Calculated properties

| crystal | system | functional | remark | vertical level above valence band of Si0.25Ge0.75 (charge +1 to 0) [eV] | relaxation energy after the vertical transition (charge +1 to 0) [eV] | mass-weighted displacement ΔQ between the charge states (+1/0) [amu^½ Å] |
|---|---|---|---|---|---|---|
| unsaturated Ge bond with Ge_2Si back-bonds near the SiO₂/Si₀.₂₅Ge₀.₇₅(001) interface, Si₀.₂₅Ge₀.₇₅ being strain-free | depth in Si₀.₂₅Ge₀.₇₅ = 0.5 Å, relative to interface 2 | HSE06 hybrid DFT | one site in one model; one charge is only metastable; this method failed its lab check on Si and SiC | -0.11 | 0.30 | 3.5 |